First-principles data

r2SCAN predicts that sulfur replacing nitrogen (site 2 of 2) in beta-Ge₃N₄ [No. 176] (6.25% S) has a calculated widest gap near the Fermi level of 1.738 eV and a calculated gap between filled and empty levels of 0.000 eV.